Calculated properties

With r2SCAN, we obtain for an O atom (bonded to 3 In and 1 Zn; 3.40 Å from the defect) at an O vacancy holding two H (charge +2; as one H on metal and a hydroxyl; the missing O was bonded to 1 In, 1 Ga and 2 Zn; nearest metals Ga at 1.9 Å, Zn at 2.1 Å, Zn at 2.5 Å, In at 2.6 Å and Ga at 3.5 Å) in amorphous InGaZnO4 (cooled at 3 K/ps) (remark: such values missed their lab check; a learned potential made the glass; includes a lasting rearrangement of the glass) an electric quadrupole coupling constant C_Q of the O-17 nucleus of -2.35 MHz and an asymmetry ηQ of the quadrupole coupling tensor of 0.75.